Calculations on Ag6ZnIn (P4/mmm) with PET-MAD-S 1.6 (machine-learned potential) yield a C44 of 37.78 GPa.
Calculations on RhIr5Al6 (P4/mmm) with MACE-MPA-0 (machine-learned potential) yield a C44 of 130.9 GPa, a polycrystalline Poisson's ratio ν (Hill average) of 0.311, a longitudinal sound speed in the polycrystalline material of 5.657 km s⁻¹, a polycrystalline shear wave velocity of 2.963 km s⁻¹ and a Θ_D (elastic) of 413.2 K.
Calculations on RuIrNi (I4mm) with PET-OMat-S (machine-learned potential) yield a C44 of 182.4 GPa, a polycrystalline Poisson's ratio ν (Hill average) of 0.264, a longitudinal sound speed in the polycrystalline material of 5.580 km s⁻¹, a polycrystalline shear wave velocity of 3.162 km s⁻¹ and a Θ_D (elastic) of 443.6 K.
With MACE-MPA-0 (machine-learned potential), we obtain for Zr6AlSiC4 (P-6m2) a C44 of 121.3 GPa, a polycrystalline Poisson's ratio ν (Hill average) of 0.230, a longitudinal sound speed in the polycrystalline material of 7.526 km s⁻¹, a polycrystalline shear wave velocity of 4.457 km s⁻¹ and a Θ_D (elastic) of 588.6 K.
With MACE-MPA-0 (machine-learned potential), we obtain for CoPtCu (P3m1) (remark: not the ground state) a C44 of 58.57 GPa and a highest Γ-point phonon frequency of the simulation cell of 234.4 cm^-1.
With SevenNet-0 (machine-learned potential), we obtain for ordered NaTa0.5Nb0.5O3 (R3) a C44 of 40.49 GPa, a polycrystalline Poisson's ratio ν (Hill average) of 0.299, a longitudinal sound speed in the polycrystalline material of 5.679 km s⁻¹, a polycrystalline shear wave velocity of 3.038 km s⁻¹ and a Θ_D (elastic) of 436.6 K.
Calculations on ZrRu2N3 (P-3m1) with PET-OMat-S (machine-learned potential) yield a C44 of 155.3 GPa, a polycrystalline Poisson's ratio ν (Hill average) of 0.290, a longitudinal sound speed in the polycrystalline material of 7.321 km s⁻¹, a polycrystalline shear wave velocity of 3.978 km s⁻¹ and a Θ_D (elastic) of 605.2 K.
With MEAM (force field), we obtain for Co5Cu (P-3m1) a C44 of 67.42 GPa.